{"formula": "amorphous oxide with a metal composition of In:Ga:Zn = 3:1:1", "case": "In atom (with a share of the trapped electrons; neighbours O at 2.04, 2.06, 2.17 and 2.36 Å; nearest metal Ga at 2.66 Å; 1.77 Å from the defect) at an O vacancy (charge 0; the missing O was bonded to 3 In and 1 Ga; nearest metals Ga at 1.6 Å, In at 1.8 Å, In at 2.4 Å, In at 2.7 Å and In at 3.4 Å)", "xc": "r2SCAN ΔSCF", "remark": "not checked against measurements; a learned potential made the glass", "ΔEB(In 3d) with respect to the pristine-film In average [eV]": -0.16}
{"formula": "low-density a-InGaZnO₄ (ρ = 5.24 g/cm³)", "case": "In atom (with a share of the trapped electrons; neighbours O at 2.09, 2.10, 2.30 and 2.31 Å; nearest metal In at 2.74 Å; 2.71 Å from the defect) at interstitial H (charge -1; as a hydroxyl; nearest metals Zn at 2.5 Å, In at 2.7 Å, In at 2.7 Å, Zn at 3.1 Å and In at 3.3 Å)", "xc": "LAK ΔSCF on r2SCAN geometries", "remark": "not checked against measurements; a learned potential made the glass; it may ionize in a larger cell; metals trap two of the electrons, and in HSE06 such forms are almost never as stable as charge +1; includes a lasting rearrangement of the glass; without the cell's charged background, about 0.2 eV higher per unit of positive charge", "ΔEB(In 3d) with respect to the pristine-film In average [eV]": -0.92}
{"formula": "amorphous In-Ga-Zn oxide (In:Ga:Zn = 1:1:4)", "case": "In atom (neighbours O at 2.07, 2.10, 2.12, 2.21, 2.30 and 2.33 Å; nearest metal Zn at 2.97 Å), defect-free, quenched sample 4", "xc": "HSE06 ΔSCF on r2SCAN geometries", "remark": "not checked against measurements; a learned potential made the glass", "ΔEB(In 3d) with respect to the pristine-film In average [eV]": -0.05}
{"formula": "a-In₂O₃", "case": "In atom (neighbours O at 2.08, 2.13, 2.17 and 2.24 Å; H at 1.89 Å; nearest metal In at 3.17 Å; 1.88 Å from the defect) at an O vacancy holding one H (charge +1; as H on metal; the missing O was bonded to 3 In; nearest metals In at 1.9 Å, In at 2.0 Å, In at 2.9 Å, In at 3.6 Å and In at 3.7 Å)", "xc": "HSE06 ΔSCF on r2SCAN geometries", "remark": "not checked against measurements; a learned potential made the glass; without the cell's charged background, about 0.2 eV higher per unit of positive charge", "ΔEB(In 3d) with respect to the pristine-film In average [eV]": 0.58}
{"formula": "a-HfO₂ on a-In₃GaZn₂O₈", "case": "In atom (bonded to 5 O at 2.06 to 2.25 Å; 4.7 Å into the amorphous In3GaZn2O8 from the interface) in a stack", "xc": "HSE06 ΔSCF", "remark": "atoms' shifts narrowly missed their lab check; one small model of the interface", "core-level shift (CLS) of In 3d from its mean binding energy at interior sites of the amorphous In₃GaZn₂O₈ [eV]": 0.34}
{"formula": "amorphous oxide with a metal composition of In:Ga:Zn = 4:1:1", "case": "In atom (neighbours O at 2.05, 2.07, 2.17, 2.23 and 2.29 Å; nearest metal Zn at 3.08 Å; 2.73 Å from the defect) at interstitial H (charge +1; as a hydroxyl; nearest metals Zn at 2.4 Å, In at 2.5 Å, In at 2.6 Å, In at 2.7 Å and In at 2.7 Å)", "xc": "LAK ΔSCF on r2SCAN geometries", "remark": "not checked against measurements; a learned potential made the glass; without the cell's charged background, about 0.2 eV higher per unit of positive charge", "ΔEB(In 3d) with respect to the pristine-film In average [eV]": 0.01}
{"formula": "amorphous oxide with a metal composition of In:Ga:Zn = 2:2:1", "case": "In atom (neighbours O at 2.07, 2.11, 2.11, 2.22 and 2.22 Å; nearest metal Ga at 3.27 Å; 2.59 Å from the defect) at interstitial H (charge +1; as a hydroxyl; nearest metals In at 2.6 Å, In at 2.8 Å, In at 2.9 Å, In at 3.0 Å and Ga at 3.1 Å)", "xc": "LAK ΔSCF on r2SCAN geometries", "remark": "not checked against measurements; a learned potential made the glass; without the cell's charged background, about 0.2 eV higher per unit of positive charge", "ΔEB(In 3d) with respect to the pristine-film In average [eV]": 0.42}
{"formula": "amorphous In-Ga-Zn oxide (In:Ga:Zn = 10:1:1)", "case": "In atom (with a share of the trapped electrons; neighbours O at 2.16, 2.22, 2.31 and 2.41 Å; nearest metal In at 3.19 Å; 1.85 Å from the defect) at an O vacancy (charge 0; the missing O was bonded to 3 In; nearest metals In at 1.9 Å, In at 2.0 Å, In at 2.3 Å, In at 3.5 Å and In at 3.8 Å)", "xc": "LAK ΔSCF on r2SCAN geometries", "remark": "not checked against measurements; a learned potential made the glass; it may ionize in a larger cell", "ΔEB(In 3d) with respect to the pristine-film In average [eV]": -0.36}
{"formula": "a-Al₂O₃ on a-InGaZnO₄", "case": "In atom (bonded to 3 O at 2.11 to 2.31 Å and 1 Al at 2.87 Å; 2.0 Å from the defect's centre; 0.9 Å into the amorphous InGaZnO4 from the interface) at an O vacancy (charge 0; 0.4 Å into the amorphous Al2O3 from the interface) in a stack", "xc": "PBEsol ΔSCF on HSE06 geometries", "remark": "atoms' shifts narrowly missed their lab check; one small model of the interface; includes a wider rearrangement of the stack", "In 3d core-electron binding energy shift (ΔCEBE), zeroed at the interior average of the amorphous InGaZnO₄ film without the defect [eV]": -0.14, "initial-state (IS) core-level shift ΔEIS of In 3d, with the mean binding energy inside the defect-free amorphous InGaZnO₄ taken as zero [eV]": 0.21, "final-state term in ΔEB(In 3d), taking the interior mean of the defect-free amorphous InGaZnO₄ as zero [eV]": -0.35}
{"formula": "amorphous oxide with a metal composition of In:Ga:Zn = 2:3:1", "case": "In atom (with a share of the trapped electrons; neighbours O at 2.19, 2.21, 2.35 and 2.39 Å; nearest metal Ga at 2.83 Å; 3.14 Å from the defect) at interstitial H (charge -1; as a hydroxyl; nearest metals Ga at 2.5 Å, Ga at 2.6 Å, Ga at 2.6 Å, In at 2.9 Å and In at 2.9 Å)", "xc": "r2SCAN ΔSCF", "remark": "not checked against measurements; a learned potential made the glass; it may ionize in a larger cell; metals trap two of the electrons, and in HSE06 such forms are almost never as stable as charge +1; without the cell's charged background, about 0.2 eV higher per unit of positive charge", "ΔEB(In 3d) with respect to the pristine-film In average [eV]": -0.63}
{"formula": "amorphous oxide with a metal composition of In:Ga:Zn = 2:1:1", "case": "In atom (with a share of the trapped electrons; neighbours O at 2.16, 2.18, 2.22 and 2.26 Å; nearest metal In at 2.80 Å; 3.87 Å from the defect) at interstitial H (charge -1; as a hydroxyl; nearest metals In at 2.6 Å, In at 2.7 Å, Zn at 2.8 Å, Ga at 2.8 Å and Zn at 3.2 Å)", "xc": "r2SCAN ΔSCF", "remark": "not checked against measurements; a learned potential made the glass; it may ionize in a larger cell; metals trap two of the electrons, and in HSE06 such forms are almost never as stable as charge +1; without the cell's charged background, about 0.2 eV higher per unit of positive charge", "ΔEB(In 3d) with respect to the pristine-film In average [eV]": -0.71}
{"formula": "amorphous In-Ga-Zn oxide (In:Ga:Zn = 2:1:3)", "case": "In atom (neighbours O at 2.12, 2.17, 2.18, 2.19, 2.31, 2.31 and 2.52 Å; nearest metal Zn at 2.94 Å), defect-free, quenched sample 1", "xc": "HSE06 ΔSCF on r2SCAN geometries", "remark": "not checked against measurements; a learned potential made the glass", "ΔEB(In 3d) with respect to the pristine-film In average [eV]": -0.25}